DFT results

Calculations on the (113) face of tetragonal Zr-Pd-In compound ZrPd15In4 (P4/mmm) with r2SCAN meta-GGA yield a surface energy of 1.51 J/m2.
Calculations on the (100) face of orthorhombic Ga(SH)S (Pna21) with r2SCAN meta-GGA yield a surface energy of 0.27 J/m2.
With r2SCAN meta-GGA, we obtain for the (110) face of zinc blende BP a surface energy of 2.10 J/m2.
Calculations on the (11-20) surface of V3Cr2Ga (P-3m1) (no spin) with DFT (PBEsol) yield a surface energy of 2.77 J/m2.
Calculations on the (331) face of cubic W-Mo compound WMo3 (Fm-3m) with r2SCAN meta-GGA yield a surface energy of 3.35 J/m2.
With r2SCAN meta-GGA, we obtain for the (001) face of perovskite NdNiO3 (Pnma) a surface energy of 1.52 J/m2.
Calculations on the (01-12) face of trigonal Sc2TiN3 (scandium titanium nitride) (P-3m1) with r2SCAN meta-GGA yield a surface energy of 1.39 J/m2.
Calculations on the (210) surface of Zr3Ir (I-42m) with r2SCAN meta-GGA yield a surface energy of 1.79 J/m2.
With r²SCAN+rVV10, we obtain for the (91-1) surface of In7Te (Cmmm) (remark: perhaps lowered by a distortion) a surface energy of 0.36 J/m2.
Calculations on the (101) face of orthorhombic LiMgSbO4 (Imma) with r²SCAN+rVV10 yield a surface energy of 1.26 J/m2.
Calculations on the (01-15) surface of KPtBi2 (R3m) with r2SCAN meta-GGA yield a surface energy of 0.41 J/m2.
With r²SCAN+rVV10, we obtain for the (010) face of orthorhombic Na2SiP2 (Ibam) a surface energy of 0.42 J/m2.
Calculations on the (014) face of monoclinic Pt-In compound Pt11In5 (P2/m) with r2SCAN meta-GGA yield a surface energy of 1.33 J/m2.
Calculations on the (100) face of orthorhombic LiBaN (lithium barium nitride) (Pnma) with r2SCAN meta-GGA yield a surface energy of 0.35 J/m2.
Calculations on the (211) face of cubic BiCu3Ni4O12 (bismuth copper nickel oxide) (Im-3) with r2SCAN meta-GGA yield a surface energy of 1.35 J/m2.
With r2SCAN meta-GGA, we obtain for the (112) face of tetragonal Ti-Pd compound Ti3Pd5 (P4/mmm) a surface energy of 1.86 J/m2.
Calculations on the (10-11) face of rhombohedral Li-Pd-Zn compound Li6PdZn2 (R-3m) with r2SCAN meta-GGA yield a surface energy of 0.66 J/m2.
Calculations on the (011) face of orthorhombic Ir-Cu compound IrCu3 (Pnma) with r2SCAN meta-GGA yield a surface energy of 2.02 J/m2.
Calculations on the (11-20) face of hexagonal Sc-Ir-In compound Sc3Ir2In3 (P-62m) with r2SCAN meta-GGA yield a surface energy of 1.41 J/m2.
With r²SCAN+rVV10, we obtain for the (110) surface of BeCdSn2P4 (I-4) a surface energy of 0.95 J/m2.
Calculations on the (001) face of monoclinic Cu2Al2Se3S (C2) with r²SCAN+rVV10 yield a surface energy of 0.66 J/m2.
With r2SCAN meta-GGA, we obtain for the (10-13) face of hexagonal Mn-Ir compound Mn3Ir (P63/mmc) a surface energy of 1.97 J/m2.
Calculations on the (311) surface of SnS2 (Fd-3m) with r2SCAN meta-GGA yield a surface energy of 0.41 J/m2.
With r²SCAN+rVV10, we obtain for the (10-11) surface of NaBS2 (R-3c) a surface energy of 0.28 J/m2.